{"formula": "Ga2TeSe", "case": "sheet", "xc": "vdW-DF3-opt2", "conduction band minimum below the vacuum level [eV]": 4.24}
{"formula": "Sr2Pd3AuGa4", "sg": "P-4m2, #115", "case": "Cd replacing Ga (site 1 of 3), 1 in 16", "xc": "r2SCAN+SOC", "density of states within about 0.4 eV of the Fermi energy [states/eV per atom]": 0.467}
{"formula": "CoPt2Ni3", "sg": "P3m1, #156", "case": "(11-20) face, 7.9 Å film", "xc": "PBEsol", "average distance from each atom to its closest neighbor [Å]": 2.434, "slab thickness d between the centres of the outermost atoms [Å]": 6.695, "minimum nearest-neighbour distance [Å]": 2.319}
{"formula": "paramontroseite VO2", "case": "Rh replacing vanadium, 1 in 8", "xc": "r2SCAN", "density of states within about 0.4 eV of the Fermi energy [states/eV per atom]": 0.334, "spin polarization near E_F [%]": 97.47, "total spin magnetic moment of the cell [μ_B]": 6, "highest spin moment of any atom [μ_B]": 1.010}
{"formula": "NbW2Mo", "sg": "Immm, #71", "case": "(010) face, 6.7 Å film", "xc": "PBEsol", "specific surface energy [J/m²]": 3.36}
{"formula": "InGa2As2Sb", "sg": "I-4m2, #119", "xc": "r2SCAN", "unit-cell edge length a [Å]": 4.222, "c-axis lattice parameter [Å]": 17.94, "density [g cm⁻³]": 5.462, "average distance from each atom to its closest neighbor [Å]": 2.546, "minimum nearest-neighbour distance [Å]": 2.505}
{"formula": "Ag2SiSe3", "sg": "P21/c", "case": "(010) surface, 6.9 Å film", "xc": "HSE06", "theoretical minimum direct energy gap [eV]": 2.362}
{"formula": "Na4InBr5", "sg": "I4/m, #87", "xc": "HISS+SOC", "theoretical minimum direct energy gap [eV]": 3.495}
{"formula": "MgScHfFe", "sg": "P4mm, #99", "case": "neutral Hf self-interstitial, 32-atom cell", "xc": "PBEsol", "remark": "doubtful: a label or description may not fit the structure that was computed", "density of states within about 0.4 eV of the Fermi energy [states/eV per atom]": 0.840}
{"formula": "Hf3RhCo2Al3", "sg": "P-62m, #189", "case": "(10-10) face, 17.8 Å film", "xc": "HSE12s", "work function φ [eV]": 4.00}
{"formula": "Sc5SbSe5", "sg": "C2/m, #12", "xc": "MACE-MPA-0 (machine-learned potential)", "formation energy [eV per atom]": -1.54}
{"formula": "ReO3-type WO3", "case": "Ag replacing W, 1 in 8", "xc": "r2SCAN", "unit-cell edge length a [Å]": 3.821, "average nearest-neighbor distance at the 6-coordinate dopant site [Å]": 1.981, "atomic volume change ΔΩ/Ω_0 [%]": 1.030}
{"formula": "Ga3SiCN3", "sg": "Pm, #6", "case": "S replacing N (site 3 of 3), 1 in 12", "xc": "r2SCAN", "unit-cell edge length a [Å]": 5.217, "unit-cell parameter b [Å]": 3.173, "c-axis lattice parameter [Å]": 5.558, "average nearest-neighbor distance at the 4-coordinate dopant site [Å]": 2.267, "atomic volume change ΔΩ/Ω_0 [%]": 4.263}
{"formula": "SrAuF4", "sg": "I4/mcm", "xc": "HSE06", "density of states within about 0.4 eV of the Fermi energy [states/eV per atom]": 0.436}
{"formula": "Be2HgZnSe4", "sg": "Cm, #8", "case": "(010) face, 9.7 Å film", "xc": "PBEsol", "conduction band minimum below the vacuum level [eV]": 3.94}
{"formula": "Ir2RhPt12", "sg": "I4/m, #87", "xc": "PBEsol", "volume per atom [Å^3/atom]": 14.8}